Calculations on a coherent epitaxial Ti film on Nb(100) with RPBE (remark: the same calculation in r2SCAN+rVV10 missed its lab check on wetting) yield a formation energy per atom of monolayer 1 relative to the unstrained bulk metal (negative = wetting) of -0.44 eV, a per-atom energy of added monolayer 2 with the unstrained bulk metal as zero of 0.20 eV, a per-atom energy of added monolayer 3 with the unstrained bulk metal as zero of 0.09 eV, a Δγ for the first monolayer, bulk-metal reference of -0.64 J/m^2, a per-atom atomization energy of the first adsorbed monolayer, to free atoms and the bare substrate of 5.26 eV and an energy change per atom on swapping the first monolayer with the substrate's outermost layer of 0.59 eV. With RPBE, we obtain for a coherent epitaxial Pb film on W(100) (remark: the same calculation in r2SCAN+rVV10 missed its lab check on wetting) a formation energy per atom of monolayer 1 relative to the unstrained bulk metal (negative = wetting) of -1.17 eV, a per-atom energy of added monolayer 2 with the unstrained bulk metal as zero of 0.16 eV, a Δγ for the first monolayer, bulk-metal reference of -1.83 J/m^2 and a per-atom atomization energy of the first adsorbed monolayer, to free atoms and the bare substrate of 3.67 eV. Calculations on a coherent epitaxial W film on Fe(100) with PBEsol (remark: the same calculation in r2SCAN+rVV10 missed its lab check on wetting) yield a formation energy per atom of monolayer 1 relative to the unstrained bulk metal (negative = wetting) of 0.57 eV, a per-atom energy of added monolayer 2 with the unstrained bulk metal as zero of 0.36 eV, a per-atom energy of added monolayer 3 with the unstrained bulk metal as zero of 0.52 eV, a Δγ for the first monolayer, bulk-metal reference of 1.17 J/m^2, a per-atom atomization energy of the first adsorbed monolayer, to free atoms and the bare substrate of 8.58 eV and an energy change per atom on swapping the first monolayer with the substrate's outermost layer of -0.17 eV. With RPBE, we obtain for a coherently strained Cu film on clean W-terminated WC(0001) (remark: the same calculation in r2SCAN+rVV10 missed its lab check on wetting) a formation energy per atom of monolayer 1 relative to the unstrained bulk metal (negative = wetting) of -0.24 eV, a per-atom energy of added monolayer 2 with the unstrained bulk metal as zero of 0.02 eV, a per-atom energy of added monolayer 3 with the unstrained bulk metal as zero of 0.13 eV, a Δγ for the first monolayer, bulk-metal reference of -0.52 J/m^2 and a per-atom atomization energy of the first adsorbed monolayer, to free atoms and the bare substrate of 3.28 eV. With RPBE, we obtain for a coherent epitaxial Nb film on Pt(100) (remark: the same calculation in r2SCAN+rVV10 missed its lab check on wetting) a formation energy per atom of monolayer 1 relative to the unstrained bulk metal (negative = wetting) of -0.27 eV, a per-atom energy of added monolayer 2 with the unstrained bulk metal as zero of -0.29 eV, a per-atom energy of added monolayer 3 with the unstrained bulk metal as zero of 0.28 eV, a Δγ for the first monolayer, bulk-metal reference of -0.54 J/m^2, a per-atom atomization energy of the first adsorbed monolayer, to free atoms and the bare substrate of 6.66 eV and an energy change per atom on swapping the first monolayer with the substrate's outermost layer of -1.71 eV. Calculations on a coherent epitaxial Fe film on Au(111) with rev-vdW-DF2 (remark: the same calculation in r2SCAN+rVV10 missed its lab check on wetting) yield a formation energy per atom of monolayer 1 relative to the unstrained bulk metal (negative = wetting) of 1.17 eV, a per-atom energy of added monolayer 2 with the unstrained bulk metal as zero of 0.04 eV, a per-atom energy of added monolayer 3 with the unstrained bulk metal as zero of 0.54 eV, a Δγ for the first monolayer, bulk-metal reference of 2.52 J/m^2, a per-atom atomization energy of the first adsorbed monolayer, to free atoms and the bare substrate of 3.87 eV and an energy change per atom on swapping the first monolayer with the substrate's outermost layer of -0.69 eV. Calculations on Rh grown pseudomorphically on the clean TaC(100) surface with RPBE (remark: the same calculation in r2SCAN+rVV10 missed its lab check on wetting) yield a formation energy per atom of monolayer 1 relative to the unstrained bulk metal (negative = wetting) of 0.38 eV, a per-atom energy of added monolayer 2 with the unstrained bulk metal as zero of 0.51 eV, a per-atom energy of added monolayer 3 with the unstrained bulk metal as zero of -0.02 eV, a Δγ for the first monolayer, bulk-metal reference of 0.61 J/m^2 and a per-atom atomization energy of the first adsorbed monolayer, to free atoms and the bare substrate of 4.61 eV. With rev-vdW-DF2, we obtain for a coherent epitaxial Os film on Rh(110) (remark: the same calculation in r2SCAN+rVV10 missed its lab check on wetting) a formation energy per atom of monolayer 1 relative to the unstrained bulk metal (negative = wetting) of 0.76 eV, a per-atom energy of added monolayer 2 with the unstrained bulk metal as zero of -0.02 eV, a per-atom energy of added monolayer 3 with the unstrained bulk metal as zero of 0.24 eV, a Δγ for the first monolayer, bulk-metal reference of 1.18 J/m^2, a per-atom atomization energy of the first adsorbed monolayer, to free atoms and the bare substrate of 7.95 eV and an energy change per atom on swapping the first monolayer with the substrate's outermost layer of -0.67 eV. Calculations on pseudomorphic Pb on Mg(0001) with RPBE (remark: the same calculation in r2SCAN+rVV10 missed its lab check on wetting) yield a formation energy per atom of monolayer 1 relative to the unstrained bulk metal (negative = wetting) of -0.05 eV, a Δγ for the first monolayer, bulk-metal reference of -0.08 J/m^2, a per-atom atomization energy of the first adsorbed monolayer, to free atoms and the bare substrate of 2.55 eV and an energy change per atom on swapping the first monolayer with the substrate's outermost layer of 0.20 eV. With PBEsol, we obtain for pseudomorphic Mg on Mo(100) (remark: the same calculation in r2SCAN+rVV10 missed its lab check on wetting) a formation energy per atom of monolayer 1 relative to the unstrained bulk metal (negative = wetting) of -1.20 eV, a per-atom energy of added monolayer 2 with the unstrained bulk metal as zero of 0.04 eV, a per-atom energy of added monolayer 3 with the unstrained bulk metal as zero of 0.05 eV, a Δγ for the first monolayer, bulk-metal reference of -1.97 J/m^2, a per-atom atomization energy of the first adsorbed monolayer, to free atoms and the bare substrate of 2.92 eV and an energy change per atom on swapping the first monolayer with the substrate's outermost layer of 3.04 eV. Calculations on a coherent epitaxial Re film on Fe(100) with rev-vdW-DF2 (remark: the same calculation in r2SCAN+rVV10 missed its lab check on wetting) yield a formation energy per atom of monolayer 1 relative to the unstrained bulk metal (negative = wetting) of 0.49 eV, a per-atom energy of added monolayer 2 with the unstrained bulk metal as zero of 0.20 eV, a per-atom energy of added monolayer 3 with the unstrained bulk metal as zero of 0.08 eV, a Δγ for the first monolayer, bulk-metal reference of 1.00 J/m^2, a per-atom atomization energy of the first adsorbed monolayer, to free atoms and the bare substrate of 7.59 eV and an energy change per atom on swapping the first monolayer with the substrate's outermost layer of -0.27 eV. Calculations on a coherent epitaxial Mo film on W(100) with rev-vdW-DF2 (remark: the same calculation in r2SCAN+rVV10 missed its lab check on wetting) yield a formation energy per atom of monolayer 1 relative to the unstrained bulk metal (negative = wetting) of -0.44 eV, a per-atom energy of added monolayer 2 with the unstrained bulk metal as zero of 0.00 eV, a per-atom energy of added monolayer 3 with the unstrained bulk metal as zero of -0.02 eV, a Δγ for the first monolayer, bulk-metal reference of -0.71 J/m^2, a per-atom atomization energy of the first adsorbed monolayer, to free atoms and the bare substrate of 7.20 eV and an energy change per atom on swapping the first monolayer with the substrate's outermost layer of 0.41 eV.